Compound & Space group & Case & Method & Remark & Result \\
\hline
sodium palladium chloride (Na₂PdCl₆) & R-3 & - & rVV10 & - & lowest zone-center optical phonon frequency (negative if imaginary) 50.49 cm^-1 \\
Mn2CoAl & P4mm & - & PBEsol+SOC & - & density of states within about 0.2 eV of the Fermi energy 0.928 states/eV per atom; max. atomic spin moment ms 2.833 μ_B; maximum absolute site-resolved orbital moment m_orb 0.039 μ_B \\
intermetallic FePt₄Ni₃ & I4/mmm & - & EAM (force field) & - & elastic stiffness c44 88.24 GPa; Poisson's ratio (Hill) 0.381; longitudinal wave velocity of the polycrystalline aggregate 4.151 km/s; polycrystalline transverse sound velocity 1.818 km/s; Debye temperature from elastic constants 262.2 K \\
intermetallic La₄Ag₃Sn(100) slab & I4/mmm & slab thickness = 5.4 Å & PBEsol & - & E_vac − EF 2.9 eV \\
niobium iron phosphide (NbFeP) & Pnma & (010) face, slab thickness = 5.3 Å & PET-OMat-S (machine-learned potential) & - & surface energy per unit area 2.5 J/m² \\
tantalum nickel germanide (TaNiGe) & Pnma & (100) face, slab thickness = 9.3 Å & r2SCAN & - & surface energy per unit area 2.8 J/m² \\
U2N3 & P-3m1 & (0001) surface, 17.0 Å film & MS1 & - & density of states within about 0.2 eV of the Fermi energy 0.792 states/eV per atom; spin polarization ratio near the Fermi energy 99.32 %; max. atomic spin moment ms 1.580 μ_B \\
silver aluminum indium selenide (AgAl₄InSe₈) & P-42m & - & r2SCAN & - & average electron effective mass 0.28 mₑ \\
Ga₇N₃SbAs₃ & R3 & - & PBEsol & - & calculated E_gap 0.2 eV \\
titanium vanadium nitride (TiV₂N) & P4/nmm & (100) face, slab thickness = 4.5 Å & PET-MAD-S 1.6 (machine-learned potential) & - & surface energy per unit area 3.0 J/m² \\
KH3Cu2S2O10 & C2/m & neutral Cu vacancy, 36-atom cell & r2SCAN+D4 & - & net magnetic moment of the simulation cell (spin only) 1 μ_B; max. atomic spin moment ms 0.684 μ_B \\
intermetallic Ti₃Mo₂Zn(101) slab & P4/mmm & slab thickness = 12.0 Å & rMS-RPBEl & doubtful: the average over energy may be far from the value at the Fermi level itself, and can even change the other way & density of states within about 0.2 eV of the Fermi energy 1.059 states/eV per atom \\
VTiHfSi₂Ge & Pmmn & - & r2SCAN & doubtful: the cell and its end members may not have kept one structure & energy relative to the composition-weighted average of Ti₂VSi₂Ge and Hf₂VSi₂Ge in their Cmmm forms 10.41 meV/atom \\
B₃N₂P & I-4m2 & - & PET-OMAD-S (machine-learned potential) & - & K0 260 GPa \\
Nb₃TiCN₃ & Pm-3m & S substituting for C, 1-in-4 replacement & r2SCAN & - & substitution energy E_sub 1.2 eV \\
intermetallic HfPd₉Bi₂ & P4/mmm & neutral Pd vacancy (site 2 of 4), 24-atom host supercell & PBEsol & - & density of states within about 0.4 eV of the Fermi energy 0.465 states/eV per atom \\
intermetallic Nb₂Ru₂Al & C2/m & - & HSE06 & - & density of states within about 0.4 eV of the Fermi energy 0.500 states/eV per atom \\
Sr₅Se₄Te & I4/m & As substituting for Se, 1-in-16 replacement & PBEsol & - & net magnetic moment of the simulation cell (spin only) 1 μ_B; max. atomic spin moment ms 0.472 μ_B \\
intermetallic SrAgBi(110) slab & F-43m & slab thickness = 12.5 Å & PBEsol & - & E_vac − E_VBM 3.6 eV \\
molybdenum tungsten silicide (Mo₄W₂Si₃) & C2 & - & HSE06 & - & calculated E_gap 0.0 eV \\
intermetallic V₈Au(100) slab & I4/mmm & slab thickness = 17.7 Å & MACE-MPA-0 (machine-learned potential) & - & surface energy per unit area 2.6 J/m² \\
samarium vanadium oxide (SmVO₃) & Pnma & (001) face, slab thickness = 5.4 Å & CHGNet 0.3.0 (machine-learned potential) & - & surface energy per unit area 0.9 J/m² \\
intermetallic RuIrCu(110) slab & P4/nmm & slab thickness = 7.6 Å & HSE06 & - & E_vac − EF 5.0 eV \\
intermetallic Ba₂Mg₂ScBi₄ & C2/m & - & MACE-MPA-0 (machine-learned potential) & - & lowest zone-center optical phonon frequency (negative if imaginary) 48.01 cm^-1 \\